CrBe4C3 (space group R-3m, no. 166) was studied in r2SCAN, where its net moment equals 0.0 μB/atom.

YCoGa5 (space group P4/mmm, no. 123) was studied in r2SCAN, where its net moment equals 0.0 μB/atom.

Within r2SCAN, LiGeSb (space group F-43m, no. 216) is found to have a net moment of 0.0 μB/atom.

Within r2SCAN, TaO(PO4) (space group P-4m2) is found to have a net moment of 0.0 μB/atom.

TiBeSi (space group P4/nmm, no. 129) was studied in r2SCAN, where its net moment equals 0.0 μB/atom.

Within PBEsol, Mg2RhAs (space group F-43m) is found to have a net moment of 0.0 μB/atom.

Ac2Cu (space group I4/mmm, no. 139) was studied in PBE, where its net moment equals 0.0 μB/atom.

Hf2TiIn4 (space group P4/mbm) was studied in r2SCAN, where its net moment equals 0.0 μB/atom.

Within r2SCAN, NaCd2AlO4 (space group I-42m) is found to have a net moment of 0.0 μB/atom.

Sr4H4I3Br (space group P3m1, no. 156) was studied in r2SCAN+rVV10, where its net moment equals 0.0 μB/atom.

Na2CdSe2 (space group Ibam, no. 72) was studied in r2SCAN+rVV10, where its net moment equals 0.0 μB/atom.

Within r2SCAN, NbNi6Te2 (space group I4mm, no. 107) is found to have a net moment of 0.0 μB/atom.